With r2SCAN+rVV10, we obtain for the band of the O-H stretch of hydrogen-bonded OH bonded to Si (the 2nd highest in wavenumber of 3 such; one mode per cell) at the reacting site after the step O-H* + SiMe3(OEt) → O-SiMe2(OEt)* + CH4 on a-SiO$_2$ terminated by OH at an areal density of 4.1 nm⁻² (1.5 nm² surface cell) (remark: such values missed their lab check in r2SCAN+rVV10; one small patch, and a learned potential made the glass; the product may have lower forms) a harmonic vibrational wavenumber ν̃ of 3382 cm⁻¹ and a ν̃_harm with H replaced by ²H of 2467 cm⁻¹.